Simulation summary

crystal  space group  case  theory  remark  κL at 200 K [W m⁻¹ K⁻¹]  κL at 400 K [W m⁻¹ K⁻¹]  κL at 600 K [W m⁻¹ K⁻¹]
monoclinic Ga2O3  -  interstitial H atom (H_i), defect charge +1, conc. 1E20 cm-3, w/o free-carrier scattering, directional avg.  HSE06 (partly with r2SCAN force constants) + T-matrix and Boltzmann transport  the same calculation in r2SCAN missed its lab check on dopants that give free carriers; the defect's scattering is probably a little low  25.2  11.2  7.35
cubic GaSb  -  Si atom occupying a Sb lattice site (SiSb), charge -1, defect conc. 1E20 cm-3, w/o free-carrier scattering  HSE06 (partly with r2SCAN force constants) + T-matrix and Boltzmann transport  the same calculation in r2SCAN missed its lab check on dopants that give free carriers; the defect's scattering is probably a little low  42.5  22.8  15.2
4H-SiC  P63mc  Sn on C's site, 4H polytype, hexagonal (h) C site, charge +1, 1 unpaired electron, no free-carrier scattering, 1e20 defects/cm³, averaged over directions  r2SCAN + T-matrix and Boltzmann transport  this method missed its lab check on dopants that give free carriers; the defect's scattering is probably a little low; leaves out scattering by the defect's spin or reorientation; rough, as its electronic state depends on the k-points  177  96.4  71.1
diamond-cubic Ge  Fd-3m  Te on Ge's site, charge +2, no free-carrier scattering, 1e20 defects/cm³  r2SCAN + T-matrix and Boltzmann transport  this method missed its lab check on dopants that give free carriers  62.9  33.6  23.0
zincblende AlAs  -  interstitial Fe atom (Fe_i), neutral defect with 2 unpaired electrons, concentration 1 × 10²⁰ cm⁻³  PBEsol (partly with r2SCAN force constants) + T-matrix and Boltzmann transport  the same calculation in r2SCAN missed its lab check; leaves out scattering by the defect's spin or reorientation  54.2  30.0  20.5
zincblende AlP  -  Sb atom occupying an Al lattice site (SbAl), charge +2, defect conc. 1E20 cm-3, w/o free-carrier scattering  PBEsol (partly with r2SCAN force constants) + T-matrix and Boltzmann transport  the same calculation in r2SCAN missed its lab check on dopants that give free carriers; the defect's scattering is probably a little low  50.6  28.6  20.3
zinc-blende GeSi  F-43m  Zn on Ge's site, ordered model, charge -2, no free-carrier scattering, 1e20 defects/cm³  r2SCAN + T-matrix and Boltzmann transport  this method missed its lab check on dopants that give free carriers; the real, disordered material conducts heat much less well  128  69.7  48.5
MgO  Fm-3m  Ge on Mg's site, neutral, 1e20 defects/cm³  HSE06 (partly with r2SCAN force constants) + T-matrix and Boltzmann transport  the same calculation in r2SCAN missed its lab check  61.2  32.1  21.2
wurtzite BeO  P63mc  interstitial F, charge -1, no free-carrier scattering, 1e20 defects/cm³, averaged over directions  PBEsol (partly with r2SCAN force constants) + T-matrix and Boltzmann transport  the same calculation in r2SCAN missed its lab check on dopants that give free carriers; the defect's scattering is probably a little low  224  121  88.3
beta-Si3N4  P63/m  interstitial Al atom (Al_i), defect charge +3, conc. 1E20 cm-3, w/o free-carrier scattering, directional avg.  PBEsol (partly with r2SCAN force constants) + T-matrix and Boltzmann transport  the same calculation in r2SCAN missed its lab check on dopants that give free carriers; the defect's scattering is probably a little low; this method makes the pure crystal's conductivity far too high  136  71.4  48.7
zinc-blende InAs  F-43m  Ta on In's site, charge +2, no free-carrier scattering, 1e20 defects/cm³  PBEsol (partly with r2SCAN force constants) + T-matrix and Boltzmann transport  the same calculation in r2SCAN missed its lab check on dopants that give free carriers; the defect's scattering is probably a little low; the change in the bonds probably reaches beyond the atoms calculated; from a small supercell, whose images affect the defect strongly; the host's gap nearly or wholly closes in this functional  15.3  8.67  5.96
ZB GaAs  -  interstitial O atom (O_i), charge -2, defect conc. 1E20 cm-3, w/o free-carrier scattering  r2SCAN + T-matrix and Boltzmann transport  this method missed its lab check on dopants that give free carriers; the defect's scattering is probably a little low  31.1  18.2  13.1
ZnInGaO4  R3m  As on In's site, ordered model, charge +2, no free-carrier scattering, 1e20 defects/cm³, averaged over directions  HSE06 (partly with r2SCAN force constants) + T-matrix and Boltzmann transport  the same calculation in r2SCAN missed its lab check on dopants that give free carriers; the defect's scattering is probably a little low; the real, disordered material conducts heat much less well  35.4  15.8  10.2
zincblende BP  F-43m  interstitial Cr atom (Cr_i), neutral charge state, defect density 1×10²⁰ cm⁻³  PBEsol (partly with r2SCAN force constants) + T-matrix and Boltzmann transport  the same calculation in r2SCAN missed its lab check; from a small supercell, whose images affect the defect strongly  296  138  99.1
alpha-GaN  -  B atom occupying a Ga lattice site (BGa), isotropic average, with 1e20 neutral defects per cm³  PBEsol (partly with r2SCAN force constants) + T-matrix and Boltzmann transport  the same calculation in r2SCAN missed its lab check; from a small supercell, whose images affect the defect strongly  229  109  73.2
wurtzite AlN  P63mc  interstitial Cl atom (Cl_i), defect charge +1, conc. 1E20 cm-3, w/o free-carrier scattering, directional avg.  PBEsol (partly with r2SCAN force constants) + T-matrix and Boltzmann transport  the same calculation in r2SCAN missed its lab check on dopants that give free carriers; the defect's scattering is probably a little low  181  99.8  72.0
wurtzite ZnO  -  vacant O lattice site, defect charge +2, conc. 1E20 cm-3, w/o free-carrier scattering, directional avg.  r2SCAN + T-matrix and Boltzmann transport  this method missed its lab check on dopants that give free carriers; the defect's scattering is probably a little low; a lower structure may have been missed; this charge state may not be the stable one  38.7  21.2  14.4
zinc-blende InP  F-43m  interstitial H, charge -1, no free-carrier scattering, 1e20 defects/cm³  r2SCAN + T-matrix and Boltzmann transport  this method missed its lab check on dopants that give free carriers; the defect's scattering is probably a little low; rough, as an atom is too loosely held to be harmonic  24.0  16.1  11.8
cubic BAs  F-43m  C atom occupying a B lattice site (CB), charge state q = 0, spin S = 1/2, defect density 1×10²⁰ cm⁻³  HSE06 (partly with r2SCAN force constants) + T-matrix and Boltzmann transport  the same calculation in r2SCAN missed its lab check; leaves out scattering by the defect's spin or reorientation; rough, as its electronic state depends on the k-points; the force constants are rough  339  217  171
α-Al2O3  -  C atom occupying an Al lattice site (CAl), orientationally averaged, 1×10²⁰ cm⁻³ defects in the +1 charge state, C displaced from the lattice site on relaxation, without phonon–carrier scattering  PBEsol (partly with r2SCAN force constants) + T-matrix and Boltzmann transport  the same calculation in r2SCAN missed its lab check on dopants that give free carriers; the defect's scattering is probably a little low  47.0  20.7  14.1
cubic diamond (C)  -  substitutional Cd impurity (CdC), charge -2, defect conc. 1E20 cm-3, w/o free-carrier scattering  PBEsol (partly with r2SCAN force constants) + T-matrix and Boltzmann transport  the same calculation in r2SCAN missed its lab check on dopants that give free carriers; from a small supercell, whose images affect the defect strongly  640  432  387
bixbyite In2O3  Ia-3  H atom occupying an O lattice site (HO), charge +1, defect conc. 1E20 cm-3, w/o free-carrier scattering  r2SCAN + T-matrix and Boltzmann transport  this method missed its lab check on dopants that give free carriers; the defect's scattering is probably a little low; rough, as an atom is too loosely held to be harmonic  15.1  7.85  5.55
BN  F-43m  Cu on B's site, charge -2, no free-carrier scattering, 1e20 defects/cm³  HSE06 (partly with r2SCAN force constants) + T-matrix and Boltzmann transport  the same calculation in r2SCAN missed its lab check on dopants that give free carriers; the defect's scattering is probably a little low; from a small supercell, whose images affect the defect strongly  549  312  263
diamond cubic Si  Fd-3m  Co on Si's site, charge +1, no free-carrier scattering, 1e20 defects/cm³  r2SCAN + T-matrix and Boltzmann transport  this method missed its lab check on dopants that give free carriers  139  70.0  48.1